First-principles data

| Compound | Space group | Case | Theory | Remark | Result |
|---|---|---|---|---|---|
| HfB2 | P6/mmm | zinc hopping between interstitial positions | PBEsol on r2SCAN geometries | not checked against measurements; a lower path may be missing | activation energy for migration in the [001] direction 3.31 eV; upper limit on the migration energy for diffusion in all three dimensions 3.32 eV; activation energy for migration as a true interstitial, with no stop on a host atom's site 0.23 eV |
| fluorinated ZnO(10-10) surface of wurtzite, 11.9 F per nm² | - | F atom (in F6W; bonded to W, and to Zn of the surface; one of 3 alike) of reacted WF6 (split into F5W (on O and Zn) and F (on Zn)), at a coverage of 0.75/nm² | r2SCAN ΔSCF on r2SCAN+rVV10 geometries | its lab check passed, but had no case like this; the surface is metastable, as it has a lower form; other products may be lower | F 1s core-level binding energy (CLBE, from the surface's pre-adsorption vacuum level, aligned to one measured peak) 692.08 eV |
| SiO2 on polar-face Al0.25Ga0.75N | - | Al atom (bonded to 4 N at 1.80 to 1.91 Å; 1.8 Å from the defect's centre; 1.4 Å into the Al0.25Ga0.75N from the interface at the N face (000-1) of Al0.25Ga0.75N) at an N dangling bond (backed by two Al and one Ga) (charge -1; 1.1 Å into the Al0.25Ga0.75N from the interface at the N face (000-1) of Al0.25Ga0.75N) in a stack | HSE06 ΔSCF | atoms' shifts narrowly missed their lab check; one small model of the interface; the frozen core made Al's shifts 12% off in test molecules | Al 2p core-level shift relative to the mean binding energy inside defect-free Al0.25Ga0.75N -1.09 eV |
| second intermediate in the aqueous cleavage of the Si-O bond of Si(OH)2-O in the ring Si(OH)2O(SiH2O)4 (a cluster model of SiO2) by H3PO4 with H3O⁺ | - | 3 further explicit waters, etchant at 1 mol/L, its parts already together, associative path; at this point: adduct | B3LYP-D4/C-PCM | - | Si–O_LG distance (LG: leaving group) 1.941 Å |
| reactant complex of the gas-phase abstraction Ir(acac)(CO)2 + F → Ir(CH3C(O)CHC(CH2)O)(CO)2 + HF | - | doublet; acac: acetylacetonate | r2SCAN-D4//ωB97X-D3(BJ) | not checked against measurements | ΔH(298 K) relative to separated reactants -225.0 kJ/mol |
| Al(hfac)* to Al* + hfac* on rhodium(100) | - | hfac: hexafluoroacetylacetonate | harmonic transition-state theory on optB88-vdW//rev-vdW-DF2 | the same calculation in rev-vdW-DF2 missed its lab check on barriers; a lower path, on which other bonds change too, may exist | base-10 logarithm of the forward reaction rate constant in s⁻¹ at 200 °C 0.0; base-10 logarithm of the forward reaction rate constant in s⁻¹ at 300 °C 2.3; base-10 logarithm of the forward reaction rate constant in s⁻¹ at 400 °C 3.9; log10 of the site-normalized backward rate constant in s⁻¹ at unit coverages, 300 °C 5.6 |
| a-Ga2O3 | - | Ga atom (bonded to 5 O; to 4 O without the defect; 3.72 Å from the defect) at interstitial H (charge -1; as H on metal; nearest metals Ga at 1.5 Å, Ga at 2.6 Å, Ga at 3.4 Å, Ga at 3.4 Å and Ga at 3.5 Å) | HSE06 on r2SCAN geometries | such values missed their lab check; a learned potential made the glass; usually not the lowest form at this charge | NQCC C_Q for Ga-71 20.1 MHz |
| indium gallium oxide (amorphous, 2 In per 1 Ga) | - | In atom (bonded to 5 O; 3.55 Å from the defect) at an O vacancy (charge 0; the missing O was bonded to 2 In and 1 Ga; nearest metals In at 1.9 Å, In at 2.1 Å, Ga at 2.2 Å, In at 3.6 Å and In at 3.6 Å) | DFT (r2SCAN) | not checked against measurements; a learned potential made the glass; it may ionize in a larger cell; with the core hole its sign may differ | initial-state In 1s core-level shift (CLS) from the mean In binding energy in the defect-free film 0.00 eV; initial-state ΔBE(In 1s) vs. the same atom without the defect 0.02 eV |
| bare Ge(001)-2×1 surface | - | reaction Sb(CH3)3(g) → Sb(CH3)2* + CH3* (dissociative adsorption; the two halves go to facing atoms of two dimer rows) at whichever two nearby dimer atoms give the lowest path (bare Ge and bare Ge), periodic surface cell, 2.56 nm² | rev-vdW-DF2//r2SCAN+rVV10 | not checked against measurements | binding energy before reaction (negative if bound) -1.20 eV; energy of reaction, from isolated reactants to product -1.44 eV; ΔE_rxn from the separated reactants to the product, at the most favourable site found -1.91 eV |
| shorted capacitor of wurtzite Al0.67Sc0.33N (0001) on Pt(111) and under Zr-ended ZrN(111) | - | 8 cation planes thick, ordered alloy with zigzag chains of the rarer cation, fcc Pt and rock-salt ZrN strained to fit the film, abrupt single-domain model | PBEsol on r2SCAN+rVV10 geometries | not checked against measurements | energy per unit area for upward polarization relative to downward 2.01 J m-2 |
| RuAl | Pm-3m | randomly placed Mg atoms on Ru sites, 6.1 defects per 100 lattice sites, i.e. 12% of the Ru sublattice | DFT (PBEsol) | - | minimum interatomic distance r_min for Mg-Mg pairs 2.98 Å; shortest Mg–Ru distance 2.78 Å; shortest Mg–Al distance 2.59 Å; minimum interatomic distance r_min for Ru-Ru pairs 2.86 Å; shortest Ru–Al distance 2.44 Å; minimum interatomic distance r_min for Al-Al pairs 2.66 Å |
| polar o-phase (Pca21) ZrO2 (010) film with 2 layers of metal ions and vacuum on both sides | - | polar axis: c, adsorbed H2O: 2 per face, cell area: 27 Å² | r2SCAN on r2SCAN+rVV10 geometries | the same calculation in r2SCAN+rVV10 missed its lab check | surface energy γ (mean of both faces, relative to the crystal and free H2O at 0 K) -0.15 J m-2 |